First-principles data

* Mg2Pb(111) surface (space group Fm-3m), 12.0 Å film: PBE surface energy 0.4 J/m2
* ordered Cd0.5Zn0.5Te (space group P3m1), neutral hydrogen interstitial defect, 36-atom cell, from the pure elements: MACE-MPA-0 (machine-learned potential) formation energy 1.2 eV
* KO4Cl, (001)-oriented slab, about 7 Å thick: HSE06@PBE electron affinity 1.4 eV
* VMoN2 (space group P-6m2), (11-20) surface, 5.6 Å film: PBE surface energy 2.5 J/m2